At the vdW-DF2 level, V4Cr3Mo2 in #8 shows an energy of formation of -0.07 eV per atom.

According to mBEEF, Ca4TeSF4 in #65 has an energy of formation of -3.27 eV per atom.

According to DFT-LDA, Cs2AgPbCl6 in Fm-3m has an energy of formation of -1.53 eV per atom.

According to r2SCAN+D3(BJ)-ATM, Ta4V5WC5 in #156 has an energy of formation of -0.56 eV per atom.

According to r2SCAN+SOC, YSc2Te4 in #12 (remark: doubtful: it includes the strain energy of another functional's geometry) has an energy of formation of -1.51 eV per atom.

At the r2SCAN+D3(BJ) level, Ga8Te3Se5 in P3m1 shows an energy of formation of -0.55 eV per atom.

According to r2SCAN meta-GGA, NiGaSnSiO6 in #146 has an energy of formation of -1.82 eV per atom.

According to r2SCAN+rVV10, MoCr4 in I4/m has an energy of formation of 0.26 eV per atom.

At the r2SCAN+SOC level, TaN (tantalum nitride) in #109 (remark: doubtful: it includes the strain energy of another functional's geometry) shows an energy of formation of -1.28 eV per atom. In the lab, TaN (hexagonal) shows a formation enthalpy of -251 kJ/mol (298 K).

At the WC level, Al2S2Te in #109 (remark: doubtful: it includes the strain energy of another functional's geometry) shows an energy of formation of -0.87 eV per atom.

According to rev-vdW-DF2, Ru6GaGe in P-6m2 has an energy of formation of 0.14 eV per atom.

According to optB88-vdW, TiSb4 in #65 (remark: doubtful: it includes the strain energy of another functional's geometry) has an energy of formation of 0.00 eV per atom.